formula & system & method & remark & Fermi level, counted upwards from the conduction band minimum, at which the ion takes two electrons and parts into a neutral O vacancy and a distant ion (charge +1) [eV] \\
\hline
single F-for-O substitution in a low-density model of amorphous InGaZnO$_{4}$ at 5.24 g/cm³ & in place of an O atom that was bonded to two Zn (1.99, 2.00 Å) and two In (2.05, 2.16 Å) & HISS & a learned potential made the glass; not checked against measurements; one site in one model; includes a lasting rearrangement of the glass & 0.14 \\
F on O's site in amorphous In-Ga-Zn oxide (In:Ga:Zn = 3:2:1) & at an O site originally bonded to Ga at 1.88 Å, Zn at 1.98 Å, In at 2.36 Å, In at 2.58 Å & HSE06 (relaxed in HSE06) & a learned potential made the glass; not checked against measurements; one site in one model & 0.85 \\
Cl_O in amorphous Ga-Zn oxide (Ga:Zn = 1:2) & at the oxygen site bound to gallium at 1.86 and 1.88 Å and to zinc at 1.96 Å before defect formation & HISS & a learned potential made the glass; not checked against measurements; one site in one model; includes a lasting rearrangement of the glass & -0.33 \\
F on O's site in amorphous In-Ga oxide (In:Ga = 1:2) & at an O site originally bonded to Ga at 1.79 Å, Ga at 1.83 Å & r2SCAN meta-GGA & a learned potential made the glass; not checked against measurements; one site in one model; a lower form exists & 0.05 \\
F on O's site in amorphous In-Ga-Zn oxide (In:Ga:Zn = 2:1:2) & at an O site originally bonded to Zn at 1.98 Å, In at 2.08 Å, In at 2.09 Å & r2SCAN meta-GGA & a learned potential made the glass; not checked against measurements; one site in one model & 0.81 \\
substitutional fluorine impurity (F_O) in amorphous In-Ga-Zn-O of composition In:Ga:Zn = 1:3:6 & original O-site coordination: 1 Ga + 3 Zn at 1.87, 1.97, 2.05 and 2.05 Å, respectively & HISS & a learned potential made the glass; not checked against measurements; one site in one model; includes a lasting rearrangement of the glass & 0.22 \\
substitutional fluorine impurity (F_O) in amorphous In-Ga-Zn-O of composition In:Ga:Zn = 5:1:6 & at the oxygen site bound to zinc at 1.90 and 1.93 Å and to indium at 2.09 Å before defect formation & HSE06 (relaxed in HSE06) & a learned potential made the glass; not checked against measurements; one site in one model; includes a lasting rearrangement of the glass & 0.78 \\
F on O's site in amorphous In-Ga-Zn oxide (In:Ga:Zn = 2:1:1) & at an O site originally bonded to Ga at 1.83 Å, Ga at 1.84 Å, Zn at 2.03 Å & HSE06 hybrid DFT & a learned potential made the glass; not checked against measurements; one site in one model & 0.56 \\
F on O's site in amorphous In-Ga-Zn oxide (In:Ga:Zn = 1:3:2) & at an O site originally bonded to Ga at 1.86 Å, Ga at 1.87 Å, Ga at 2.19 Å, In at 2.30 Å & HISS & a learned potential made the glass; not checked against measurements; one site in one model & -0.19 \\
substitutional fluorine impurity (F_O) in amorphous In-Ga-Zn-O of composition In:Ga:Zn = 3:1:1 & oxygen site, original nearest neighbors: Ga 1.83 Å, In 2.07 Å, In 2.20 Å & HISS & a learned potential made the glass; not checked against measurements; one site in one model & -0.01 \\